Computed values

With DFT (LDA), we obtain for C8H10ClNO (P-1) an electron effective mass of 3.31 m_e. Calculations on Ga3Al3Sb2PAs3 (Cm) with DFT (PBEsol) (remark: doubtful) yield an electron effective mass of 0.23 m_e. Calculations on BiO2 (C2/c) (+1.5% biaxial strain in the (100) plane) with DFT (PBEsol) yield an electron effective mass of 0.71 m_e. With SCAN+rVV10, we obtain for monostrontium ruthenate (SrRuO3) (P2_1/m) (remark: doubtful) an electron effective mass of 2.71 m_e.